crystal	symmetry	case	functional	remark	result
Co3 Ru4 Ta1	Im-3m	-	r2SCAN	-	volume 13.7 Å3/atom
Co1 O4 Te1	P2_1/c	-	r²SCAN+U	-	bulk modulus K 160 GPa
As4 Ca3 Ga3	C2/m	-	r2SCAN	-	volume 25.6 Å3/atom
Ti2MoMn2AlC4	P-6m2	-	r2SCAN	-	maximum on-site magnetic moment 2.06 Bohr magnetons; magnetization 0.00 T; absolute DOS spin polarization at EF 0.00 %; energy gain of the FM state over the most stable alternative spin configuration -24 meV per magnetic atom
Bi1 O3 Ru1	Cc	-	r2SCAN	-	E_form -1.05 eV/atom
InRuO4	Cmmm	-	r2SCAN	-	density 6.50 g/cc; decomposition energy (negative if stable) 44 meV/atom; atomisation energy per atom 4.67 eV/atom
TeSO	Pbca	-	r²SCAN+rVV10	-	net magnetization 0.00 μB/atom
Cu5 O4	Pmmm	-	r²SCAN+U	-	net magnetization 0.00 μB/atom
Al1 B4 C4 Li1	Cmce	-	r2SCAN	-	density 2.40 g/cc; decomposition energy (negative if stable) 46 meV/atom; atomisation energy per atom 6.22 eV/atom
Fe1 N1	P4_2/mnm	-	r2SCAN	-	theoretical Eg^dir 0.61 eV
Ga1 Hf3 In1 Si1 Ta2	P2_1/m	-	r2SCAN	-	bulk modulus K 153 GPa
Ba3 Ni2 O6	I4/mmm	-	r2SCAN	the magnetic order is undecided	maximum on-site magnetic moment 0.92 Bohr magnetons; magnetization 0.00 T; absolute DOS spin polarization at EF 0.00 %; energy gain of the FM state over the most stable alternative spin configuration -3 meV per magnetic atom
CaYMnFeC4	Pmm2	-	r2SCAN	-	net magnetization 0.00 μB/atom
Ge1 W6	P4/mmm	-	r2SCAN	-	volume 15.7 Å3/atom
BiTi3N3	P4/nmm	no spin	r2SCAN	-	modulus of rigidity 69.6 GPa; modulus of elasticity 171 GPa
As1 Ga1 Se1(0 1 0) surface	Pm	-	r2SCAN	-	surface energy γ 0.74 J m⁻²
TlPb2BiO4	Pmn21	-	r²SCAN+rVV10	-	E_form -1.18 eV/atom
CuF	Pnma	-	r²SCAN+U	-	volume 11.6 Å3/atom
Fe2 Ir1 Mn1 O6	Ibca	-	r²SCAN+U	-	density 7.04 g/cc; decomposition energy (negative if stable) 139 meV/atom
Ag2 Al2 S1 Te3	C2	-	r²SCAN+rVV10	-	volume 27.6 Å3/atom
As1 C1 Cr2 V1	Cmcm	-	r2SCAN	-	net magnetization 0.00 μB/atom
C1 Zr9	C2/m	-	r2SCAN	-	density 6.45 g/cc; decomposition energy (negative if stable) 27 meV/atom; atomisation energy per atom 6.08 eV/atom; density of states at the Fermi level 0.71 per eV per atom
Cd5 Fe1 Mg2 O16 Sn4	P2	-	r²SCAN+U	-	maximum on-site magnetic moment 3.49 Bohr magnetons; magnetization 0.00 T; energy gain of the FM state over the most stable alternative spin configuration -2 meV per magnetic atom
Ca1 Hf2 Mn1 Se6	C2/m	-	r2SCAN	-	density 5.84 g/cc; decomposition energy (negative if stable) 30 meV/atom; atomisation energy per atom 4.88 eV/atom